Computed values

gas-phase reaction PEt3 + NH3 → PEt2(NH2) + C2H6; ωB97M-V//PBE0-D3(BJ) (remark: not checked against measurements); reaction enthalpy at 298 K -21.7 kJ/mol; Gibbs energy of reaction at 298 K and 1 bar -25 kJ/mol; Gibbs energy of reaction at 500 K and 1 bar -29 kJ/mol; Gibbs energy of reaction at 700 K and 1 bar -32 kJ/mol
RuH2(PF3)3* → RuH(PF3)3* + H* on the Al-terminated RuAl(100) surface; rev-vdW-DF2 (remark: this method puts whole depositions too far uphill); reaction energy (each species adsorbed separately) -0.89 eV